DFT results

crystal; space group; functional; transverse speed of sound in a polycrystal [km/s]; elastic Debye temperature [K]
InCoF6; R-3; DFT (PBEsol); 2.429; 332.9
BaSr3C8; C2; PET-OMat-S (machine-learned potential); 2.030; 248.2
Mo3Mn3Ir3Si2Ge; Imm2; MACE-MPA-0 (machine-learned potential); 2.872; 400.6
FrAu2CuS2; C2/m; DFT (PBEsol); 0.986; 106.8
ZnHgS2; Pmn21; Stillinger-Weber (force field); 2.068; 238.5
Sr4Ir4AlSnSi2; I4mm; MACE-MPA-0 (machine-learned potential); 2.038; 230.4
BaAlGaSiSe6; P1; DFT (PBEsol); 1.793; 201.6
BaPbBO3Br; P3; DFT (PBEsol); 1.425; 168.8
GaB4P4Sb; I-4; DFT (PBEsol); 5.136; 696.9
VRh; Cmmm; DFT (PBEsol); 3.134; 443.5
PdCu; R-3m; PET-OMAD-S (machine-learned potential); 2.417; 342.5
Hf2TiS3; P-62c; PET-OMAD-S (machine-learned potential); 3.431; 448.9